Computed values

1. trimethylaluminum (TMA) adsorbed on clean Al(111), coverage 0.91 per nm², intact: vdW-DF2 (remark: the same calculation in r2SCAN+rVV10 missed its lab check) ΔE_ads relative to ½ Al2(CH3)6(g) -0.24 eV
2. decomposition of adsorbed CCN to adsorbed CN and adsorbed atomic carbon on the Ir(111) surface: harmonic transition-state theory on RPBE//rev-vdW-DF2 log10 of the rate constant of the forward reaction in s⁻¹ at 200 °C -0.8, log10 of the rate constant of the forward reaction in s⁻¹ at 300 °C 1.6, log10 of the rate constant of the forward reaction in s⁻¹ at 400 °C 3.2, common logarithm of the rate constant of the back reaction in s⁻¹ per site, at 300 °C and unit coverages 5.5
3. the gas-phase reaction TiH(OiPr)3 → Ti(OiPr)2 + iPrOH: r2SCAN-D4//PBE0-D3(BJ) (remark: not checked against measurements; the saddle lies below the separated products; the program warned about an electronic state; the products need a change of spin) ΔH‡_298K for a single step 247.2 kJ/mol
4. silicon-doped wurtzite GaN (18.8% of the cation sites) with 6.25% compensating cation vacancies, stress-free, one quasi-random Ga36Si9N48 cell, lowest unconstrained path found for polarization reversal in 48 formula units: r2SCAN+rVV10 volume per cation at the transition state 21.81 Å3, ratio of lattice constants c/a at the transition state 1.631, calculated E_gap (at the transition state) 2.08 eV
5. amorphous Si3N4 with 4.3 NH2 and 4.3 NH per nm², surface N atom (bonded to H and 2 Si, and to Al of the adsorbate; 1.0 Å below the adsorbate-free surface's top heavy atom) beside intact adsorbed AlEt3, coverage 0.86 per nm²: PBEsol ΔSCF on r2SCAN+rVV10 geometries (remark: its lab check passed, but had no case like this; one small patch, and a learned potential made the glass; the surface is metastable, as it has a lower form) N 1s binding energy (referenced to the vacuum level of the adsorbate-free surface, calibrated to one measured line) 402.03 eV, N 1s CLS relative to the substrate component 0.87 eV
6. bare buckled-dimer Si(100), p(2×2) cell, following bromine adsorption to 3.4 × 10¹⁴ cm⁻², 1.18 nm² cell: r2SCAN+rVV10 (remark: from a provisional projection) average back-bond ICOHP to Si before surface modification (bonds that stay intact, surface Si that receives 1 added Br) -5.59 eV, mean ICOHP of remaining silicon–silicon back bonds after the modification at surface Si attached to 1 added Br -5.26 eV
7. bare Ru(0001), reaction Ru(EtCp)2 → C14H17Ru* + H* (by C-H scission; Ru(EtCp)2 = bis(ethylcyclopentadienyl)ruthenium) at a full inhibitor layer of butanoic acid (bound by nPrCOOH → C4H7O2* + ½ H2; 6.3 per nm²), less one molecule per cell,, 1.57 nm² cell: rev-vdW-DF2//r2SCAN+rVV10 (remark: not checked against measurements; an unconfirmed saddle; the inhibitors move aside, over an unknown barrier) transition-state energy relative to the separated reactants 2.07 eV, reaction barrier from the adsorbed state 2.50 eV, ΔE_TS, inhibited minus uninhibited surface, each at its best site 3.90 eV
8. bare TiN (100) substrate, surface Ti atom (bonded to 5 N, and to C of the adsorbate; 0.2 Å above the adsorbate-free surface's top heavy atom) beside intact adsorbed tricarbonyl(1,3-cyclohexadiene)ruthenium, coverage 0.86 per nm²: PBEsol ΔSCF on r2SCAN+rVV10 geometries (remark: its lab check passed, but had no case like this; its calibration, in a metal, may not carry over) binding energy E_b of the titanium 2p3/2 level with respect to the Fermi energy after calibration to one experimental line 454.75 eV
9. low-density amorphous InGaZnO4 (4.75 g/cm³), O atom (bonded to 2 Ga and 1 Zn; 2.78 Å from the defect) at an O vacancy holding two H (charge +2; as one H on metal and a hydroxyl; the missing O was bonded to 2 In and 1 Ga; nearest metals Ga at 1.7 Å, In at 2.0 Å, In at 2.4 Å, Ga at 3.3 Å and Zn at 3.8 Å): LAK on r2SCAN geometries (remark: such values missed their lab check; a learned potential made the glass) ¹⁷O NMR quadrupolar coupling parameter C_Q 5.06 MHz
10. dissociative ionization of gaseous Pt(PF3)4 by electron impact to give Pt(PF3)3 + PF3⁺ + 2 e⁻: r2SCAN-D4//ωB97X-D3(BJ) (remark: not checked against measurements) thermochemical onset at 0 K 12.43 eV
11. Si2N2O [Cmc21], O(N)–V(N) pair, charge -1, spin 1/2, about C1 symmetry, nucleus: N with 3 Si at 1.69 to 1.88 Å, 1.88 Å from the atom with the most spin: r2SCAN on HSE06 geometries (remark: in a test radical the isotropic part was over 25% off the all-electron value) a_iso(¹⁴N) 64.0 MHz, ¹⁴N dipolar HFCC A_dip (A∥ = A_iso + 2A_dip) 2.65 MHz
12. NH2 neutral loss (HfCl(NH2)2⁻ → HfCl(NH2)⁻, gas phase): ωB97M-V//ωB97X-D3(BJ) (remark: not checked against measurements) dissociation energy at 0 K 4.27 eV
13. gas-phase dissociation Nb(vinyl)F4 → NbF4 + C2H3: r2SCAN-D4//ωB97X-D3(BJ) (remark: not checked against measurements) D_0 2.71 eV
14. near-interface O vacancy in HfO2/SiO2/strained Si0.75Ge0.25(001) (in-plane lattice constant of Si), 0.3 Å into the Si0.75Ge0.25 from interface 1, the upper (001) face of Si0.75Ge0.25 against SiO2, total charge 0, reaction: among the atoms of Si-Si + HCl, a step that breaks Si-Si and O-H and forms Si-H and Si-H: r2SCAN + transition-state theory with a kT/h prefactor (remark: one path at one site in one model; a more direct path may be much lower; not checked against measurements) log10 of the zero-point-energy-corrected forward reaction frequency in Hz (s⁻¹) at 125 °C -8.1, log10 of the zero-point-energy-corrected forward reaction frequency in Hz (s⁻¹) at 400 °C 0.7
15. hydrogen interstitial defect in a-In-Ga-O, In/Ga = 1/5, 180-atom sample no. 6: DD-PBE0 + transition-state theory with r2SCAN prefactors (remark: a learned potential made the glass; the activation energy is too high, to judge by measurements) log10 of the defect diffusion coefficient in cm²/s at 100 °C, with the Fermi level at the CBM and trapping at charge -1 -23.5, log10 of the defect diffusion coefficient in cm²/s at 200 °C, with the Fermi level at the CBM and trapping at charge -1 -18.8, log10 of the defect diffusion coefficient in cm²/s at 300 °C, with the Fermi level at the CBM and trapping at charge -1 -15.7, log10 of the defect diffusion coefficient in cm²/s at 400 °C, with the Fermi level at the CBM and trapping at charge -1 -13.5
16. hydroxylated monoclinic HfO2 (-111) facet with 2.3 terminal OH and 2.3 μ-OH groups per nm², C atom (bonded to O and Ru; one of 3 alike) of intact adsorbed tricarbonyl(1,3-cyclohexadiene)ruthenium, coverage 0.76 per nm²: r2SCAN ΔSCF on r2SCAN+rVV10 geometries (remark: not checked against measurements) initial-state part of the C 1s shift (relative to C bonded to O and Ru in gaseous Ru(chd)(CO)3) 1.00 eV